r2SCAN meta-GGA predicts that LuHfSbO6 (space group No. 149) (remark: doubtful: two programs disagree under PBEsol) has a hole mass (harmonic mean over directions) of 2.680 m_e.